Computed values

[VASP (HSE06)] ⅔ CH3 + ⅓ I on Si(111) at −1.7% strain: ionisation potential = 4.74 eV, electron affinity energy = 3.75 eV
[HSE06] diamond (111) terminated with 2/3 F and 1/3 H under −1.2% strain: ionisation potential = 7.23 eV, electron affinity energy = 1.89 eV
[VASP (HSE06)] ⅔ I + ⅓ Br on Ge(111) at +3% strain: ionisation potential = 5.45 eV
[VASP (HSE06)] Si(111) terminated with 2/3 I and 1/3 OH under +1% strain: ionisation potential = 5.42 eV
[our DFT code (r2SCAN)] (111) silicon face of cubic SiC strained by +1.7% with two-thirds of its sites occupied by fluorine and the rest by chlorine: ionisation potential = 7.68 eV
[HSE06] F/Si(111) at +1.2% strain: ionisation potential = 7.00 eV, electron affinity energy = 5.95 eV
[HSE06] −1%-strained Si(111) with a 1:1:1 mixed CN/F/I termination: ionisation potential = 6.98 eV, electron affinity energy = 5.95 eV
[HSE06] ⅔ F + ⅓ Cl on the Si face of 3C-SiC(111) at +2% strain: ionisation potential = 8.18 eV